Simulation summary

Crystal  Method  Remark  Result
GaN/In0.25Al0.6875Ga0.0625N interface on GaN(0001)  HSE06 + SOC  this method failed a lab check: barrier for holes  hole barrier from the first layer into the second layer 0.278 eV
In0.0625Al0.3125Ga0.625N/GaN on GaN(10−10)  HSE06 + SOC  this method failed a lab check: barrier for holes  hole barrier from the first layer into the second layer -0.178 eV
In0.25Al0.75N/In0.125Ga0.875N on GaN(0001)  HSE06 + SOC  this method failed a lab check: barrier for holes  hole barrier from the first layer into the second layer -0.475 eV
Al0.375Ga0.625N/In0.3125Al0.4375Ga0.25N on In0.0625Ga0.9375N(0001)  HSE06 + SOC  this method failed a lab check: barrier for holes  hole barrier from the first layer into the second layer -0.140 eV
AlxGa1−xN (x = 0.6875)/InxAl1−xN (x = 0.1875) interface on GaN(0001)  HSE06 + SOC  this method failed a lab check: barrier for holes  hole barrier from the first layer into the second layer 0.005 eV
InAs1−xSbx (x = 0.3125)/AlxGa1−xSb (x = 0.5625) interface on InAs0.6875Sb0.3125(001)  HSE06 + SOC  -  hole barrier from the first layer into the second layer -0.109 eV; calculated band gap Eg of the first layer 0.073 eV
In0.375Al0.5625Ga0.0625N/GaN on ZnO(10−10)  HSE06 + SOC  this method failed a lab check: barrier for holes  hole barrier from the first layer into the second layer -0.243 eV
LaLuxY1−xO3 (x = 0.5)/BaxPb1−xHfO3 (x = 0.5) interface on LaLu0.5Y0.5O3(001)  a dielectric-dependent hybrid + SOC  the hole barrier from the first layer into the second missed its lab check  hole barrier from the first layer into the second layer -0.214 eV
AlxGa1−xN (x = 0.625)/AlN interface on AlN(0001)  HSE06 + SOC  this method failed a lab check: barrier for holes  hole barrier from the first layer into the second layer 0.233 eV
InxAl1−xN (x = 0.25)/AlxGa1−xN (x = 0.25) interface on GaN(10−10)  HSE06 + SOC  this method failed a lab check: barrier for holes  hole barrier from the first layer into the second layer -0.161 eV
InxGa1−xN (x = 0.1875)/InxAl1−xN (x = 0.25) interface on GaN(10−10)  HSE06 + SOC  this method failed a lab check: barrier for holes  hole barrier from the first layer into the second layer 0.498 eV
In0.125Al0.4375Ga0.4375N/In0.1875Al0.8125N on Mg0.1875Zn0.8125O(0001)  HSE06 + SOC  this method failed a lab check: barrier for holes  hole barrier from the first layer into the second layer 0.133 eV
InxAl1−xN (x = 0.1875)/InxGa1−xN (x = 0.1875) interface on GaN(10−10)  HSE06 + SOC  this method failed a lab check: barrier for holes  hole barrier from the first layer into the second layer -0.539 eV
InxAl1−xN (x = 0.3125)/AlxGa1−xN (x = 0.125) interface on GaN(0001)  HSE06 + SOC  this method failed a lab check: barrier for holes  hole barrier from the first layer into the second layer -0.091 eV
In0.25Al0.75N/In0.125Al0.375Ga0.5N on GaN(0001)  HSE06 + SOC  this method failed a lab check: barrier for holes  hole barrier from the first layer into the second layer -0.129 eV
AlxGa1−xN (x = 0.4375)/InxAl1−xN (x = 0.1875) interface on GaN(0001)  HSE06 + SOC  this method failed a lab check: barrier for holes  hole barrier from the first layer into the second layer 0.121 eV
InxAl1−xN (x = 0.3125)/InxGa1−xN (x = 0.125) interface on GaN(0001)  HSE06 + SOC  this method failed a lab check: barrier for holes  hole barrier from the first layer into the second layer -0.319 eV
In0.25Al0.625Ga0.125N/GaN interface on GaN(0001)  HSE06 + SOC  this method failed a lab check: barrier for holes  hole barrier from the first layer into the second layer -0.210 eV
InSb/In0.75Al0.25Sb on In0.75Al0.25Sb(110)  HSE06 + SOC  -  hole barrier from the first layer into the second layer 0.173 eV; calculated band gap Eg of the first layer 0.143 eV
AlxGa1−xN (x = 0.0625)/InxGa1−xN (x = 0.1875) interface on GaN(0001)  HSE06 + SOC  this method failed a lab check: barrier for holes  hole barrier from the first layer into the second layer -0.257 eV
InxAl1−xN (x = 0.25)/GaN interface on GaN(0001)  HSE06 + SOC  this method failed a lab check: barrier for holes  hole barrier from the first layer into the second layer -0.307 eV
Cd0.375Mg0.625S0.4375Se0.5625/Zn0.0625Cd0.9375S on GaAs(001)  HSE06 + SOC  -  hole barrier from the first layer into the second layer -0.019 eV
InxAl1−xN (x = 0.3125)/GaN interface on GaN(0001)  HSE06 + SOC  this method failed a lab check: barrier for holes  hole barrier from the first layer into the second layer -0.181 eV
In0.3125Al0.4375Ga0.25N/InxGa1−xN (x = 0.1875) interface on ZnO(0001)  HSE06 + SOC  this method failed a lab check: barrier for holes  hole barrier from the first layer into the second layer -0.202 eV